First-principles data

We ran r2SCAN+rVV10 on monoclinic P2Te3 [No. 12] and found that its crystal density is 5.31 g cm⁻³, its E_hull (compound itself excluded from the hull) is 142 meV atom⁻¹ and its E_coh is 2.77 eV atom⁻¹.
We ran DFT (r2SCAN) on Fe3PtN [Pm-3m] and found that its crystal density is 10.99 g cm⁻³, its E_hull (compound itself excluded from the hull) is -8 meV atom⁻¹, its E_coh is 5.11 eV atom⁻¹ and its electronic density of states at the Fermi level N(E_F) is 0.66 per eV per atom.
We ran DFT (r2SCAN) on BaN2 [C2/c] (no spin) and found that its crystal density is 4.95 g cm⁻³ and its electronic density of states at the Fermi level N(E_F) is 0.476 per eV per atom.
When Ti3Zn2N [P4132] is calculated with DFT (r2SCAN), the crystal density is 6.02 g cm⁻³, the E_hull (compound itself excluded from the hull) is 48 meV atom⁻¹, the E_coh is 4.47 eV atom⁻¹ and the electronic density of states at the Fermi level N(E_F) is 0.74 per eV per atom.
When cubic Li2PtAl [No. 216] is calculated with DFT (r2SCAN), the crystal density is 7.21 g cm⁻³, the E_hull (compound itself excluded from the hull) is -17 meV atom⁻¹, the E_coh is 3.83 eV atom⁻¹ and the electronic density of states at the Fermi level N(E_F) is 0.33 per eV per atom.
We ran DFT (r2SCAN) on triclinic FeO [No. 2] and found that its crystal density is 6.20 g cm⁻³, its E_hull (compound itself excluded from the hull) is 179 meV atom⁻¹, its E_coh is 5.01 eV atom⁻¹ and its electronic density of states at the Fermi level N(E_F) is 0.21 per eV per atom. In experiments on FeO (B1, Fm-3m), the cohesive energy is 4.85 eV per atom. In experiments on FeO (wüstite, NaCl type, Fm-3m), the density is 5.7 g/cm³ (iron-deficient Fe1-xO).
We ran r2SCAN+rVV10 on tetragonal ordered Cd0.8Zn0.2Te [No. 82] and found that its crystal density is 5.77 g cm⁻³, its E_hull (compound itself excluded from the hull) is 3 meV atom⁻¹ and its E_coh is 2.47 eV atom⁻¹.
When cubic V3Zn [No. 223] is calculated with DFT (r2SCAN), the crystal density is 6.57 g cm⁻³, the E_hull (compound itself excluded from the hull) is 27 meV atom⁻¹, the E_coh is 3.89 eV atom⁻¹ and the electronic density of states at the Fermi level N(E_F) is 1.12 per eV per atom.
When monoclinic Ba2ZnSi2O7 [No. 15] is calculated with DFT (r2SCAN), the crystal density is 4.72 g cm⁻³, the E_hull (compound itself excluded from the hull) is -18 meV atom⁻¹ and the E_coh is 5.90 eV atom⁻¹. As measured, Ba2ZnSi2O7 (C2/c) has a density of 4.75 g/cm³ (Eu-doped).
We ran DFT (r2SCAN) on orthorhombic ScMoSi [No. 62] and found that its crystal density is 5.54 g cm⁻³, its E_hull (compound itself excluded from the hull) is -34 meV atom⁻¹, its E_coh is 5.44 eV atom⁻¹ and its electronic density of states at the Fermi level N(E_F) is 0.50 per eV per atom.
When CuGaSeS [Cc] is calculated with DFT (r2SCAN), the crystal density is 5.04 g cm⁻³, the E_hull (compound itself excluded from the hull) is 5 meV atom⁻¹ and the E_coh is 3.69 eV atom⁻¹.
We ran r2SCAN+rVV10 on tetragonal ZnPdTeO6 [No. 102] and found that its crystal density is 6.75 g cm⁻³ and its E_coh is 3.92 eV atom⁻¹.